DFT results

According to r2SCAN+rVV10, Tl2HfSe3 in No. 11 has a static dielectric constant κ of 25.9. At the r2SCAN+rVV10 level, Cs2AgBiI6 in No. 87 shows a static dielectric constant κ of 14.6. According to r2SCAN+rVV10, GaTeF in Pnnm has a static dielectric constant κ of 10.5. According to DFT-r2SCAN, ordered Ca2NI0.5Br0.5 in No. 166 has a static dielectric constant κ of 13.1. According to r2SCAN+rVV10, Tl2Cu2ThTe4 in No. 12 has a static dielectric constant κ of 24.0. At the r2SCAN+rVV10 level, CsAg3TiS4 in No. 215 shows a static dielectric constant κ of 5.9. According to DFT-r2SCAN, K2LaYO4 in No. 12 has a static dielectric constant κ of 15.7. At the DFT-r2SCAN level, TlHCO2 in Pnna shows a static dielectric constant κ of 12.4. According to r2SCAN+rVV10, K6HgSe4 in No. 186 has a static dielectric constant κ of 7.5. According to r2SCAN+rVV10, BaAl2Te4 in No. 125 has a static dielectric constant κ of 9.3. According to DFT-r2SCAN, Zr(SeO3)2 in No. 4 has a static dielectric constant κ of 11.6. At the DFT-r2SCAN level, Ba7B16O31 in No. 5 shows a static dielectric constant κ of 6.4. According to DFT-r2SCAN, alpha-Ga4GeO8 in C2/m has a static dielectric constant κ of 10.1. According to r2SCAN+rVV10, Sr3As10P4 in No. 14 has a static dielectric constant κ of 16.6. According to DFT-r2SCAN, TlRaLaF6 in No. 107 has a static dielectric constant κ of 10.9. According to DFT-r2SCAN, β-SrCN2 in No. 166 has a static dielectric constant κ of 7.3.